Calculated properties

## NiPd3O8 in P-3m1
r²SCAN results
density: 6.12 g/cm3
formation energy with respect to competing phases: 34 meV atom⁻¹
atomisation energy per atom: 3.83 eV per atom

## LiZr4N5 in I4/m, #87
r²SCAN results
variation of reflectance R with polarisation at 555 nm: 8 points

## orthorhombic-I hafnium oxide
HSE results
calculated direct gap Eg^dir: 6.13 eV
measured: HfO2 (phase not stated): smallest direct gap 5.9 eV

## tungsten sulfoselenide in Cm, #8
r²SCAN+rVV10 results
shear modulus μ: 37 GPa
E: 92 GPa

## HfMo3O8 in P63mc, #186
HSE results
calculated band-gap energy: 2.18 eV

## ScSbO4 in Cmmm
r²SCAN, Reuss's bound at 300 K results
BR (300 K, r2SCAN): 179.5 GPa

## bismuth platinate pyrochlore
Meep, on r²SCAN with the gap of HSE06 results
wire grid polarizer contrast ratio at 248 nm: 41.5 dB
TM transmittance of the wire-grid polarizer at 248 nm: 32 %

## KCuFe(PO4)2 in P21/c
r²SCAN+U results
shear modulus μ: 45 GPa
E: 113 GPa

## AcZrNbO6 in P21/c, #14
PBE0 results
volume: 14.6 Å³/atom

## cesium tantalate in C2/m, #12
HSE results
volume: 17.9 Å³/atom

## Sc8Hf3TaN12 in C2/m, double counting: following, bands: r2scan, kelvin: 600, wavelength: 633
r²SCAN+DMFT at 600 K with no U on the anions results
calculated paramagnetic-state gap in the dynamical mean-field theory calculation of optical properties: 0.0 eV
DMFT-calculated reflectivity R at λ = 633 nm: 75 %
DMFT-calculated linear absorption coefficient for 633 nm light: 37.1 per μm
DMFT optical spectral weight below 0.5 eV relative to band theory: 100 %
DMFT solar absorptance of a flat metal surface: 34 %
T_vis of a 10 nm film from DMFT: 89 %

## Eu2BN2Br in R-3m, #166
r²SCAN results
remark: the magnetic order is undecided
maximum atomic magnetic moment μ_max: 6.70 μ_B
magnetic polarization J: 1.31 T
energy of the lowest non-ferromagnetic order relative to the ferromagnetic state: 0.0 meV per magnetic atom